formula	space group	system	theory	result
LaSe	Fm-3m	on the lattice of LaS	DFT (LDA)	density of states within about 0.2 eV of the Fermi level 0.449 states/eV per atom; mean Fermi velocity 9.111 10⁵ m/s; shear modulus (Hill average) 40.39 GPa; Young's modulus (Hill average) 109.8 GPa; elastic constant C11 327.8 GPa; elastic constant C12 31.00 GPa
MoReS4	-	2D sheet, both in-plane lattice constants changed by -1.5%	r²SCAN+SOC	density of states within about 0.2 eV of the Fermi level 0.517 states/eV per atom
LiCo3C	#221	FM ordering	MS2	density of states within about 0.2 eV of the Fermi level 0.308 states/eV per atom; spin polarisation near the Fermi level -14.99 %; largest spin moment on one atom 1.647 μB
PdRuSi	#189	under biaxial strain of +2% in the (0001) plane, other dimensions fixed	DFT-PBEsol	density of states within about 0.2 eV of the Fermi level 0.919 states/eV per atom; spin polarisation near the Fermi level -7.67 %; largest spin moment on one atom 0.241 μB; mean in-plane stress, positive in tension 9.322 GPa
RhAl3	#123	-	DFT (r2SCAN)	density of states within about 0.2 eV of the Fermi level 0.373 states/eV per atom; mean Fermi velocity 7.495 10⁵ m/s
4H-Au	#194	-	TPSS	density of states within about 0.2 eV of the Fermi level 0.290 states/eV per atom
AgIn	P4/mmm	started as P4/mmm	PBEsol+SOC	density of states within about 0.2 eV of the Fermi level 0.334 states/eV per atom; mean Fermi velocity 12.29 10⁵ m/s
Cd3PdN	#221	-	DFT-PBE	density of states within about 0.2 eV of the Fermi level 0.432 states/eV per atom